Simulation summary

Task: estimate the PBEsol at r2SCAN's lattice result for Sn on Si's site next to interstitial O in α-quartz SiO2 (P3221) (charge -2, C1 symmetry).
Answer: minimum O-Si bond distance at the defect site 1.782 angstrom

Task: estimate the rev-vdW-DF2//r2SCAN+rVV10 result for the etch step (*Si)SiCl3 + Cl(g) → *Si• + SiCl4(g) (Cl• breaking the last Si-Si back bond; once the site has reacted with 2 Cl2; Ge in place of one of the site's Si neighbours) on Si(100)-(2×1):Cl with one Cl on each dimer atom (surface unit cell of 1.18 nm²) (remark: not checked against measurements; includes the strain of a crowded layer).
Answer: desorption energy of the volatile product 0.31 eV

Q: What does DD-PBE0 on HSE06 geometries give for Sn_Ga-N_O in IGZO (P2/m) (Ga and Zn ordered in rows, charge +1, spin 1/2, on the O site with 2 Ga and 2 Zn at a mean 2.03 Å, about C1 symmetry, nucleus: Zn with 3 O at 1.95 to 1.99 Å and 1 N at 1.98 Å, 1.98 Å from the atom with the most spin) (remark: the isotropic part lacks core polarization)?
A: The isotropic hyperfine coupling constant of ⁶⁷Zn is -19.3 MHz and the ⁶⁷Zn dipolar hyperfine coupling T (A∥ = a_iso + 2T) is -1.39 MHz.

Task: estimate the HSE06 result for Liᵢ migration in hafnium oxide (Pca2₁) (path: the lowest for long-range travel along one line, charge +1) (remark: not checked against measurements).
Answer: lowest eigenvalue of the saddle-point elastic dipole tensor relative to the orientation-averaged ground state (positive for lattice expansion) -6.5 eV, ΔP_2 (ΔP_1 ≤ ΔP_2 ≤ ΔP_3), principal values of the saddle-point elastic dipole minus the orientation-averaged ground-state dipole, positive = expansive 0.4 eV and ΔP_max, largest principal elastic dipole of the transition state after subtracting the orientation-averaged ground-state dipole (positive for dilatation of the crystal) 6.5 eV

Task: estimate the r2SCAN molecular dynamics result for the recoil ejection of Cl from the surface of initially adsorbate-free Ru(0001) slab with Cl added at an areal density of 1.3 nm⁻² (outermost surface Cl, 3-fold coordinated to Ru, kicked straight out along the normal, lateral cell area 0.76 nm², 0 K) (remark: not checked against measurements).
Answer: estimated outward kinetic energy of the ejected Cl atom after a recoil of 4.048 eV 0.11 eV and estimated outward kinetic energy of the ejected Cl atom after a recoil of 5.756 eV 1.83 eV

Q: What does rev-vdW-DF2 give for the band of the C-O stretch of CO bonded to Mo (the lower in wavenumber of 2 such; 4 modes per cell) at the reacting site after the step Mo(CO)6 → Mo(CO)5* + CO on NH₂/NH-terminated β-Si₃N₄(0001) (6.0 NH₂ nm⁻², 6.0 NH nm⁻²) (1.5 nm² supercell) (remark: such values missed their lab check in r2SCAN+rVV10; the product may have lower forms)?
A: The intensity-weighted mean harmonic frequency is 1958 cm⁻¹.

Q: What does r2SCAN ΔSCF on r2SCAN+rVV10 geometries give for a Cl atom (bonded to Ir of the surface) of reacted Si2Cl6 (split into Cl2Si (on Ir and O), Cl3OSi (with O from the slab, on Ir) and Cl (on Ir)) on Ir(111) surface with a 1/4 ML (2×2) oxygen overlayer in fcc hollow sites (adsorbate coverage of 0.98 per nm²) (remark: not checked against measurements; other products may be lower)?
A: The Cl 2p3/2 core-electron binding energy shift (ΔCEBE) relative to Cl bound to Si in an isolated Si₂Cl₆ molecule once the adsorbate-free substrate's work function is added is -3.80 eV, the ΔBE_initial(Cl 2p3/2) vs. Cl bonded to Si in Si₂Cl₆(g), with Φ of the adsorbate-free surface added is -0.77 eV and the final-state relaxation contribution to the Cl 2p3/2 chemical shift from chlorine bonded to silicon in the free Si₂Cl₆ molecule, vacuum-referenced by adding the adsorbate-free surface's work function is -3.03 eV.

Task: estimate the RPBE//rev-vdW-DF2 result for the reaction CH3N(CH3)NH* → N(CH3)2* + NH* on N/Ti-terminated TiN(100).
Answer: forward activation barrier from the adsorbed reactant 0.92 eV

Task: estimate the HSE06 on r2SCAN geometries result for Pb dissolved interstitially in low-k organosilicate glass (SiCOH) with two CH3 groups for every three Si (ground-state site in each structural model, averaged over models) (remark: not checked against measurements; the glass is a bond-switching model).
Answer: transition level ε(+/2+) measured from the VBM 2.61 eV and transition level ε(0/+) measured from the VBM 4.11 eV

Q: What does r2SCAN on r2SCAN+rVV10 geometries give for a Si atom (in C3H9Si; bonded to 3 C, and to Ge of the surface) of reacted SiMe3Cl (split into C3H9Si (on Ge) and Cl (on Si)) on adsorbate-free (100) surface of Si₀.₅Ge₀.₅ with p(2×2)-ordered tilted dimers (adsorbate coverage of 0.82 per nm²) (remark: one random arrangement of the alloy; other products may be lower)?
A: The initial-state Bader charge of Si (no core hole) is 2.40 e, the atoms-in-molecules (AIM) charge on Si with the core vacancy present and its charge counted is 1.27 e and the Bader electron gain ΔN of the adsorbate in response to core ionization (overestimates the transferred charge) is 0.79.

Q: What does r2SCAN give for bcc Mo asymmetric Σ75 (3 4̄ 0)/(2 1̄1 10) GB, 52.2° misorientation, with interstitial N (site no. 76 of 147 in order of increasing energy from a machine-learning potential, 0.67 solutes per nm²)?
A: The smallest distance between an nitrogen atom and any molybdenum atom is 1.95 angstrom, the QTAIM (Bader) atomic charge of the N solute is -1.55 e and the V_Voronoi(N solute) is 9.7 Å^3.

Q: What does r2SCAN ΔSCF on r2SCAN+rVV10 geometries give for a surface Y atom (bonded to 5 O, and to N of the adsorbate; 1.1 Å below the adsorbate-free surface's top heavy atom) beside the adsorbed product of the step OH* + aniline → NHPh* + H2O on hydroxylated bixbyite Y₂O₃(111) surface with 3.1 bridging OH groups per nm² (adsorbate coverage of 0.52 per nm²) (remark: its lab check passed, but had no case like this; its calibration, in a metal, may not carry over; the product may have lower forms; less sure for a transition metal in a compound)?
A: The Y 3d5/2 XPS binding energy referred to the vacuum level of the surface before adsorption and calibrated to a single measured peak is 160.26 eV.